Within DFT-PBEsol, the lonsdaleite elemental silicon (10-10) surface (slab thickness 13.3 Å, H-passivated) is found to have an E_vac − E_CBM of 3.88 eV.
Within DFT-PBE, the tetragonal chromium(III) tantalate (110) surface in I41md, tetragonal (7.0 Å thick layer) is found to have an E_vac − E_CBM of 5.36 eV.
Within DFT-HSE06, the tetragonal Be4 Cd1 Se5 (100) surface in I-4m2, tetragonal (7.4 Å thick layer) is found to have an E_vac − E_CBM of 3.25 eV.
A two-dimensional crystal of 2H-tin(IV) sulfide (2L) was studied in DFT (LDA), where its E_vac − E_CBM equals 5.55 eV. As measured, SnS2 (P-3m1) has an electron affinity of 4.16 eV (single crystal, 300 K, slight surface contamination, possible band bending, XPS and IPES).